With SCAN, we obtain for the ordered Ga<sub>0.4</sub>Al<sub>0.6</sub>Sb(100) surface (Imm2, orthorhombic) (4.4 Å film) an ionization potential of 5.2 eV. With r2SCAN meta-GGA, we obtain for the PRu<sub>2</sub>(111) surface (Fm-3m, cubic) (12.7 Å film) a density of states within about 0.2 eV of the Fermi level of 1.222 states/eV per atom. Calculations on the (100) surface of TaNbAsP (Imm2) (10.1 Å film) with DFT (PBEsol) yield a work function of 4.8 eV. Calculations on the 3R-CuInO<sub>2</sub>(11-20) surface (10.1 Å film) with vdW-DF-cx yield an electron affinity of 4.4 eV. With DFT (PBEsol), we obtain for Sn substituting for Al in fluorite-type PtAl2 (Fm-3m) (1 in 16) a substitution energy of 0.7 eV. With DFT (PBE), we obtain for Se<sub>As</sub> (next to 2 Hf and 4 Mo) in As<sub>2</sub>HfMo (Imm2, orthorhombic) (1 in 18) (remark: doubtful: the average over energy may be far from the value at the Fermi level itself, and can even change the other way) a density of states within about 0.4 eV of the Fermi level of 0.278 states/eV per atom. Calculations on C<sub>3</sub>Hf<sub>2</sub>Zr<sub>2</sub> (R3m, rhombohedral) with DFT (PBEsol) yield a density of states within about 0.4 eV of the Fermi level of 0.369 states/eV per atom. With PBE+D3(BJ), we obtain for ordered W<sub>0.5</sub>Mo<sub>0.5</sub>Te<sub>2</sub> (Pm, monoclinic) a mean spacing of the layers of 6.695 Å.